{"formula": "ordered BeTe₀.₇₅Se₀.₂₅", "sg": "P4̄3m", "case": "temperature: 300, carriers: electrons, doping: 19", "xc": "r2SCAN", "mobility of electrons at 300 K by AMSET along the second-best axis [cm²/(V s)]": 384, "share of polar phonons in the pure crystal's scattering of electrons at 300 K [%]": 80, "rate at which polar phonons scatter electrons in the pure crystal at 300 K [per ps]": 8.4, "mobility with 10¹⁹ electrons per cm³ at 300 K by AMSET [cm²/(V s)]": 98, "conductivity with 10¹⁹ electrons per cm³ at 300 K by AMSET [S/cm]": 158, "peak power factor with electrons at 300 K by AMSET along the best axis [μW/(cm K²)]": 13.5}
{"formula": "cubic K2SiH6", "sg": "Fm-3m", "xc": "HSE06", "theoretical least direct gap [eV]": 3.61}
{"formula": "MgZn₂S₃", "sg": "Cmc2₁", "xc": "r2SCAN", "theoretical Kane energy of the transition across the least direct gap [eV]": 11.07}
{"formula": "Tl₂BeCl₄", "sg": "Pnma", "case": "carriers: electrons", "xc": "HSE06", "least vertical distance from the electrons' band to the next, near its edge, in HSE06, up to 5 eV [eV]": 0.00}